Computed values

formula; symmetry; method; calculated band gap [eV]
rhombohedral CsTaH₆ (cesium tantalum hydride); R3̄, no. 148; DFT-r2SCAN; 1.94